First-principles data

According to HSE06 on r²SCAN geometries, InP [F-43m] (shear plane (110), shear direction [001], remaining stresses zero) (remark: the same calculation in r2SCAN missed its lab check) has a theoretical shear strength estimated at the r2SCAN peak-stress strain of 12.3 GPa. At the RPBE level, RuAl [Pm-3m] (shear plane (123), shear direction [11-1], remaining stresses zero) (remark: the same calculation in r2SCAN missed its lab check; in r2SCAN an instability sets in before the peak) shows a τ_ideal (true shear stress, first peak) of 17.7 GPa. At the RPBE level, BAs [F-43m] (in shear on (111) along [11-2], other stresses relaxed) (remark: the same calculation in r2SCAN missed its lab check; another distortion may set in much earlier) shows a τ_ideal (true shear stress, first peak) of 18.3 GPa. At the r2SCAN meta-GGA level, SiC [P63mc] (4H structure, (10-11)[-12-10] shear strain applied, other strain components free to relax) (remark: this method missed its lab check) shows a τ_ideal (true shear stress, first peak) of 40.3 GPa and a theoretical strength as a fraction of the shear modulus (τ_th/μ) of 0.195.